HSE06 on r2SCAN+rVV10 geometries gives a free-standing (101) slab of polar orthorhombic (Pca21) HfO₂ with 8 cation layers (polar axis ∥ c, 3 O removed and 3 NH put in instead at each surface of a 36 Å² cell) (remark: not checked against measurements; includes the effect of the field from its faces' net charge; it may have no barrier to the lower form; only metastable) a surface excess energy per unit area, averaged over the top and bottom surfaces and referenced to the crystal and free NH₃ and H₂O at 0 K of 3.010 J/m², an energy with respect to the bulk monoclinic (P21/c) phase and isolated NH₃ and H₂O molecules at 0 K of 927.1 meV per cation and a reaction energy relative to the bare film per O replaced by NH, with NH₃ consumed and H₂O released (negative if favorable) of 0.823 eV.